* Si [Fd-3m, no. 227], substitutional Pt on the Si site at the 30° Shockley partial dislocation, Burgers vector 1/6⟨112⟩, line along ⟨110⟩, glide plane (111), core structure: glide set, with its core atoms paired along the line, one defect per 15.4 Å of line: HSE06 on r2SCAN geometries (remark: not checked against measurements) thermodynamically stable defect charge state at the core, midgap Fermi level 0.00 e, most stable charge state in the bulk with the Fermi level at mid-gap 0.00 e, charge transition level ε(0/-1) at the dislocation core, relative to the bulk VBM 0.72 eV, charge transition level ε(-1/-2) at the dislocation core, relative to the bulk VBM 1.01 eV, charge transition level ε(+2/+1) in the bulk, relative to the VBM 0.07 eV, charge transition level ε(+1/0) in the bulk, relative to the VBM 0.35 eV
* excess Na atom in a SiC:H dielectric with 42% H, Fermi level at mid-gap: DD-PBE0 on r2SCAN geometries (remark: not checked against measurements; the glass is a bond-switching model) thermodynamically stable charge state 1 e
* interstitial Cu in amorphous In2O3, Fermi level at mid-gap: r2SCAN+rVV10 on r2SCAN geometries (remark: not checked against measurements; a learned potential made the glass) thermodynamically stable charge state 2 e
* single Ru interstitial in silicon-rich amorphous SiN:H with 13% H content, Fermi level at mid-gap: HSE06 on r2SCAN geometries (remark: not checked against measurements; the glass is a bond-switching model) thermodynamically stable charge state 0.00 e
* an extra In atom in amorphous Al2O3, Fermi level at mid-gap: DFT-r2SCAN (remark: not checked against measurements; a learned potential made the glass) thermodynamically stable charge state 1 e
* additional Zn atom in F-doped silica glass (SiOF) with 7% F, Fermi level at mid-gap: HSE06 on r2SCAN geometries (remark: not checked against measurements; the glass is a bond-switching model; no lower charge was tried) thermodynamically stable charge state 0.00 e
* additional Cs atom in F-doped silica glass (SiOF) with 7% F, Fermi level at mid-gap: DD-PBE0 on r2SCAN geometries (remark: not checked against measurements; the glass is a bond-switching model) thermodynamically stable charge state 1 e
* an extra Ru atom in amorphous Ta3N5, Fermi level at mid-gap: r2SCAN+rVV10 on r2SCAN geometries (remark: not checked against measurements; a learned potential made the glass) thermodynamically stable charge state 2 e
* an extra Al atom in amorphous Y2Si2O7, Fermi level at mid-gap: DD-PBE0 on r2SCAN geometries (remark: not checked against measurements; a learned potential made the glass) thermodynamically stable charge state 3 e
* Cu-atom interstitial in amorphous SiCN:H film material with hydrogen concentration of 21 at.%, Fermi level at mid-gap: r2SCAN+rVV10 on r2SCAN geometries (remark: not checked against measurements; the glass is a bond-switching model; charge or spin leaves the guest in some cells; the guest binds to a flaw of the glass in some cells) thermodynamically stable charge state 0.00 e
* interstitial Na in amorphous LaAlO3, Fermi level at mid-gap: DD-PBE0 on r2SCAN geometries (remark: not checked against measurements; a learned potential made the glass) thermodynamically stable charge state 1 e
* interstitial Sc in amorphous Al2O3, Fermi level at mid-gap: HSE06 on r2SCAN geometries (remark: not checked against measurements; a learned potential made the glass) thermodynamically stable charge state 3 e
* an extra Y atom in hydrogenated amorphous silicon nitride (SiN:H) with 20% H, Fermi level at mid-gap: HSE06 on r2SCAN geometries (remark: not checked against measurements; the glass is a bond-switching model) thermodynamically stable charge state 1 e
* interstitial In in amorphous SiO2, Fermi level at mid-gap: HSE06 on r2SCAN geometries (remark: not checked against measurements; a learned potential made the glass) thermodynamically stable charge state 1 e
* an extra Ir atom in amorphous HfSiO4, Fermi level at mid-gap: HSE06 on r2SCAN geometries (remark: not checked against measurements; a learned potential made the glass) thermodynamically stable charge state 1 e
* an extra Al atom in amorphous Ga2O3, Fermi level at mid-gap: HSE06 on r2SCAN geometries (remark: not checked against measurements; a learned potential made the glass) thermodynamically stable charge state 3 e